[LAK on r2SCAN geometries] amorphous In-Ga-Zn-O (In:Ga:Zn = 4:2:3), O atom (bonded to 2 In and 1 Ga; 2.54 Å from the defect) at an O vacancy holding one H (charge -1; as H on metal; the missing O was bonded to 1 In, 1 Ga and 1 Zn; nearest metals Ga at 1.4 Å, In at 1.8 Å, Zn at 2.2 Å, In at 3.2 Å and Zn at 3.3 Å) (remark: such values missed their lab check; a learned potential made the glass; it may ionize in a larger cell; metals trap two of the electrons, and in HSE06 such forms are almost never as stable as charge +1): ¹⁷O quadrupolar coupling constant C_Q = 5.59 MHz
[r2SCAN+rVV10] a rearranged form of fluorinated monoclinic ZrO2(-111), with F, after adsorbing 1.5 HF per nm², 1.33 nm² cell: surface-modification-induced change in vacuum level relative to the electrostatic potential at the slab center = -0.05 eV
[RPBE] interstitial F at the coincidence interface of Si-terminated NiSi2(111) with Ti-terminated TiN(111), Γ = 1/0.88 atoms/nm², 7:12 interface supercell, twisted by 10.9°, TiN lattice strained -2.8% and -2.8% (remark: the same calculation in r2SCAN missed its lab check; an idealized interface, with no sites tried inside the TiN; the conductor would break within itself first): solute-induced change in the work of separation per solute atom in the Rice-Wang model, solute on the NiSi2 side after fracture (negative = embrittling) = -1.61 eV
[r²SCAN] substitutional La on the Ta site in amorphous TaN, average over sites (remark: not checked against measurements; a learned potential made the glass; some hops differ from the host atom's; some hops don't start from their lowest state; sites were chosen for an easy hop of the host's atom): Eb(solute–V_Ta), neighbouring pair, positive for attraction = 2.03 eV
[optB88-vdW//rev-vdW-DF2] C2H6* → 2 CH3* on Co/Si-terminated CoSi2(110) (remark: not checked against measurements): reaction energy E_rxn, non-interacting separate adsorbates = -0.13 eV
[ωB97M-V/SMD//B3LYP-D4] the aqueous reaction H2SO4 + Si(OH)3(OSiF3) → SiF3(OS(O)2(OH)) + Si(OH)4, undissociated molecules at 1 mol/L in pure water, no explicit solvent (remark: checked against only a few measurements): reaction Gibbs energy ΔrG at 25 °C = 48.9 kJ/mol, reaction energy (electronic, no ZPE or thermal corrections) = 50.0 kJ/mol
[r2SCAN+rVV10] ZnF2 (bulk) [P42/mnm], etch reaction ZnF2(s) + H2(g) → ZnHF(g) + HF(g): overall reaction energy per atom removed = 3.10 eV
[ωB97M(2) with measured sublimation enthalpies and rev-vdW-DF2's formation energy of the solid] reaction CoH(PF3)4(g) + 2 SiHCl3(g) → CoSi(s) + SiCl4(g) + 4 PF3(g) + 1/2 H2(g) + 2 HCl(g) (remark: the same calculation in ωB97M-V missed its lab check): change in enthalpy on reaction, ΔH, at 298 K = 4.32 eV